compound & symmetry & functional & holes' least distance to the next band, among the states near their edge [eV] & distance from the holes' edge to the other spin's [eV] \\
\hline
CuMg30GaV16O72 & P3 & DFT-r2SCAN & 0.00 & 0.00 \\
Pb17BiTi6O36 & Cm & r2SCAN+rVV10 & 0.03 & 0.00 \\